First-principles data

- rhombohedral NH4Be2(BO3)F2 [R3]: r2SCAN+rVV10 electron density of states mass 0.57 m_e, effective density of conduction states at 300 K 1.1e+19 per cm³, distance to the next conduction band 2.04 eV, hole mass 3.9 m_e, hole density of states mass 7.0 m_e, effective density of valence states at 300 K 4.7e+20 per cm³
- monoclinic KMgPO4 [P2_1/c]: r²SCAN electron density of states mass 0.52 m_e, effective density of conduction states at 300 K 9.5e+18 per cm³, distance to the next conduction band 0.27 eV, hole density of states mass 22 m_e, effective density of valence states at 300 K 2.5e+21 per cm³, distance to the next valence band 0.00 eV